First-principles data

Calculations on Na2HfF6 (space group P-31m) with DFT-r2SCAN yield a density of 4.557 g/cm³, a mean distance to the nearest neighbour of 2.069 Å, a lattice constant a of 5.447 Å, a lattice constant c of 4.799 Å and a mean distance from the Hf site to its 6 nearest neighbours of 2.009 Å.